{"compound": "Ga4AlAs2P2Sb", "space_group": "Cm", "method": "GGA-PBEsol", "hole conductivity effective mass (directional harmonic mean) [m0]": 0.157, "mixing energy relative to Ga4AlAs4Sb and Ga4AlP4Sb in the Cm structure [meV atom⁻¹]": 1.457}